Q: What does HSE06+D3 give for monoclinic Ga3 In5 S2 Se4 Te2 (space group Pm)?
A: The average distance from Ga to its 4 nearest neighbors is 2.525 angstrom and the average distance from In to its 4 nearest neighbors is 2.661 angstrom.

Q: What does HSE06 give for Al3GaSb2As2 (space group Amm2)?
A: The average distance from Ga to its 4 nearest neighbors is 2.585 angstrom.

Task: estimate the HSE06+D3 result for monoclinic Al1 Ga1 In1 Se3 (space group Cm).
Answer: average distance from Ga to its 4 nearest neighbors 2.500 angstrom and average distance from Al to its 4 nearest neighbors 2.473 angstrom

Q: What does r2SCAN give for AlGa3S4Se2 (space group Cm)?
A: The average distance from Ga to its 4 nearest neighbors is 2.332 angstrom and the average distance from Al to its 4 nearest neighbors is 2.305 angstrom.

Q: What does r2SCAN give for monoclinic As5 Ga6 P1 (space group Cm)?
A: The average distance from Ga to its 4 nearest neighbors is 2.438 angstrom.

Q: What does r2SCAN give for orthorhombic Ga1 S2 Tl1 (space group I222)?
A: The average distance from Ga to its 4 nearest neighbors is 2.724 angstrom.

Task: estimate the r2SCAN result for monoclinic Al1 Bi4 Ga3 O12 (space group P2).
Answer: average distance from Ga to its 4 nearest neighbors 1.862 angstrom and average distance from Al to its 4 nearest neighbors 1.786 angstrom

Q: What does HSE06+D3 give for monoclinic Al1 Ga1 In1 Te3 (space group Cm)?
A: The average distance from Ga to its 4 nearest neighbors is 2.665 angstrom and the average distance from In to its 4 nearest neighbors is 2.786 angstrom.

Q: What does HSE06+D3 give for monoclinic Al3 Ga1 In2 Se1 Te5 (space group Cm)?
A: The average distance from Ga to its 4 nearest neighbors is 2.647 angstrom and the average distance from Al to its 4 nearest neighbors is 2.622 angstrom.

Task: estimate the HSE06 result for monoclinic Al3 Ga1 S1 Se4 Te1 (space group Pm).
Answer: average distance from Ga to its 4 nearest neighbors 2.446 angstrom and average distance from Al to its 4 nearest neighbors 2.422 angstrom

Task: estimate the PBEsol result for monoclinic Al1 Ga1 In2 Se4 (space group Pm).
Answer: average distance from Ga to its 4 nearest neighbors 2.533 angstrom and average distance from Al to its 4 nearest neighbors 2.527 angstrom

Q: What does HSE06 give for monoclinic Al1 As2 Ga2 In1 P2 (space group Pm)?
A: The average distance from Ga to its 4 nearest neighbors is 2.421 angstrom and the average distance from Al to its 4 nearest neighbors is 2.421 angstrom.

Task: estimate the r2SCAN result for Al4Ga3B3P8As2 (space group Cm).
Answer: average distance from Ga to its 4 nearest neighbors 2.364 angstrom and average distance from B to its 4 nearest neighbors 2.104 angstrom